Formula, Symmetry, Case, Theory, Remark, Defect formation energy [eV]
Ti₂Si₃, "Fmmm, No. 69", "V_{Si} (q = 0) center (site 1 of 2), 30-atom cell, Si-rich", DFT (PBEsol), -, 2.10
ordered Cu₂Te₀.₅Se₂.₅, "Pmmn, No. 59", "V_{Te} (q = 0) center, 40-atom cell, from the pure elements", PET-OMAD-S (machine-learned potential), -, 0.52
BiPd₁₄Zr, "P4/mmm, No. 123", "V_{Pd} (q = 0) center (site 5 of 5), 32-atom cell, from the pure elements", r2SCAN meta-GGA, -, 1.26
C15 Co₂Yb, -, "V_{Yb} (q = 0) center, 24-atom cell, Co-rich", MACE-MPA-0 (machine-learned potential), -, 1.15
SnGeSi₁₀, "P3m1, No. 156", "Ge_{Si} (q = 0) center (site 5 of 10), 48-atom cell, from the pure elements", SevenNet-0 (machine-learned potential), -, -0.05
Zr3Te2, I4/mmm, "neutral Zr vacancy (13-fold site), 25-atom cell, Zr-rich", DFT-LDA, doubtful: it includes the strain energy of another functional's geometry, 2.75
Pt₁₄CoV, "P4/mmm, No. 123", "Co_{Pt} (q = 0) center (site 1 of 5), 32-atom cell, from the pure elements", MACE-MPA-0 (machine-learned potential), -, -0.05
Si5C, P2/m, "neutral Si vacancy (site 1 of 5), 24-atom cell, Si-rich", TM, doubtful: it includes the strain energy of another functional's geometry, 1.55